Calculated properties

The reaction O-H* + HfCl4 → O-HfCl3* + HCl at a full inhibitor layer of acetylacetone (enol) (bound by Hacac + OH* → C5H7O2* + H2O; 3.0 per nm²) on hydroxylated m-ZrO2(-111) with 4.5 bridging OH/nm² (in-plane cell area 1.33 nm²) was studied in HSE06-D3(BJ)//r2SCAN+rVV10 (remark: not checked against measurements; from a constrained structure, not a true saddle), where its apparent activation energy relative to the separated reactants equals -0.12 eV, its activation barrier from the adsorbed state equals 0.37 eV and its transition-state energy difference between the inhibited and uninhibited surfaces (inhibited − uninhibited, each at its best site) equals 2.69 eV.
Within r2SCAN+rVV10//rev-vdW-DF2, SiFI2(ads) → SiI2(ads) + F(ads) on hexagonal MoSi2(10-11) (Si termination) (remark: the same calculation in rev-vdW-DF2 missed its lab check; an adsorbate has partly split) is found to have a barrier height from the adsorbed reactant to the transition state of 0.77 eV.
A surface Ti atom (bonded to 3 O, and to 2 O of the adsorbate; 0.9 Å above the adsorbate-free surface's top heavy atom) beside reacted H2O2 (split into 2 × OH (on Ti)) on TiN(111) covered by 2/3 ML O + 1/3 ML OH, both on the N sites that continue the bulk lattice (adsorbate coverage of 1.08 per nm²) was studied in r2SCAN+rVV10 (remark: an idealized termination; other products may be lower), where its min. Ti-O bond distance equals 1.84 Å, its longest Ti–O bond equals 2.27 Å, its shortest Ti–O_ads bond distance equals 1.87 Å and its longest Ti–O bond length to the adsorbate equals 1.89 Å.
the SiH2(OH)-Si(GeH3)3/F⁻ etch reaction (SiGe cluster model, Si-Si bond breaking, aqueous) (extra explicit waters: 3, etchant: 1 M, mechanism: associative) was studied in r2SCAN-D4/SMD//B3LYP-D4 (remark: this method missed its lab check), where its ΔGRC relative to isolated reactants (T = 25 °C) equals 22.3 kJ/mol, its ΔG_TS1 relative to the sum of the isolated reactants (Si–F bond making, T = 25 °C) equals 37.9 kJ/mol, its Gibbs free energy of the first intermediate (adduct) relative to the separated reactants at 25 °C equals 31.9 kJ/mol, its relative Gibbs energy ΔG of INT2 (bond cleaved, incoming group bound to the central atom, 25 °C, separated reactants as zero) equals 18.4 kJ/mol, its TS3 free energy referenced to the free reactants (H transfer, 25 °C) equals 16.4 kJ/mol and its product-complex free energy at 25 °C, referenced to the free reactants equals -48.4 kJ/mol.